crystal	symmetry	case	theory	remark	A_iso(¹⁷⁷Hf) [MHz]	¹⁷⁷Hf anisotropic hyperfine parameter b (A∥ = a + 2b) [MHz]
o-hafnium dioxide	Pca2_1, No. 29	C_O-C_O, charge -1, spin 1/2, on the O site with 4 Hf at a mean 2.18 Å and the O site with 4 Hf at a mean 2.18 Å, about C1 symmetry, nucleus: Hf with 6 O at 2.05 to 2.27 Å and 1 C at 2.33 Å, 3.56 Å from the atom with the most spin	DD-PBE0 on HSE06 geometries	hardly checked against measurements for such a metal; the electron may be partly the host's own; the orbital term is left out, and may be large; the isotropic part lacks core polarization	76.4	4.21